{"compound": "TiGeSiO6", "space_group": "P2", "system": "[010] axis strained by -3%, remaining dimensions unchanged", "method": "HSE06", "calculated bandgap [eV]": 6.23}
{"compound": "scheelite-type NaO4I", "space_group": "I41/a", "system": "-1.5% biaxial strain in the (001) plane", "method": "GLLB-SC", "calculated bandgap [eV]": 4.54}
{"compound": "HfZr3O8", "space_group": "P-4m2", "method": "r²SCANh", "calculated bandgap [eV]": 5.54}
{"compound": "InGa2AlSe4", "space_group": "P3m1", "system": "under biaxial strain of +1% in the (0001) plane", "method": "PBE+D4", "calculated bandgap [eV]": 0.63}
{"compound": "FePtNi6", "space_group": "Pmm2", "method": "PBE", "calculated bandgap [eV]": 0.00}
{"compound": "MoAs", "space_group": "P63/mmc", "system": "with the lattice vectors of CrAs", "method": "PBEsol", "calculated bandgap [eV]": 0.00}
{"compound": "CdMnSSe", "space_group": "P3m1", "system": "spins alternating (0001) planes", "method": "vdW-DF-C09", "calculated bandgap [eV]": 0.34}
{"compound": "CsAgO", "space_group": "I4/mmm", "system": "started as I4/mmm", "method": "HSE06@PBE", "calculated bandgap [eV]": 2.96}
{"compound": "Zn4SSe3", "space_group": "Cc", "method": "r²SCAN", "calculated bandgap [eV]": 2.00}
{"compound": "HfZrN2", "space_group": "P4/nmm", "system": "under biaxial strain of -2% in the (001) plane", "method": "PBE", "calculated bandgap [eV]": 0.00}
{"compound": "Cd3CSe", "space_group": "Pmmm", "system": "with the lattice vectors of Cd3CTe", "method": "PBE", "calculated bandgap [eV]": 0.00}
{"compound": "Pb4SSeTe2", "space_group": "Pmm2", "system": "-0.8% biaxial strain in the (001) plane", "method": "PBEsol", "calculated bandgap [eV]": 0.20}
{"compound": "wurtzite CdO", "expt.": "CdO (phase not stated): band gap 0.84 eV (indirect)", "method": "LDA (VWN)", "calculated bandgap [eV]": 0.00}
{"compound": "Ge3Si", "space_group": "P-4m2", "method": "PBE+SOC", "calculated bandgap [eV]": 0.28}
{"compound": "ScB7N8", "space_group": "Amm2", "method": "LDA", "calculated bandgap [eV]": 1.39}
{"compound": "ScCu2GaO4", "space_group": "P-3m1", "method": "PBE", "calculated bandgap [eV]": 1.07}